Calculated properties

Crystal	Case	Theory	Remark	Quadrupole coupling C_Q of ¹⁷O [MHz]
low-density amorphous structure of InGaZnO₄ at 5.53 grams per cubic centimetre	O atom (bonded to 2 In, 1 Ga and 1 Zn; 2.46 Å from the defect) at an O vacancy holding two H (charge 0; as two H on metals; the missing O was bonded to 4 In; nearest metals In at 2.1 Å, In at 2.3 Å, In at 2.3 Å, In at 2.5 Å and Zn at 3.5 Å)	LAK on r2SCAN geometries	such values missed their lab check; a learned potential made the glass; the structure isn't a minimum in HSE06	2.41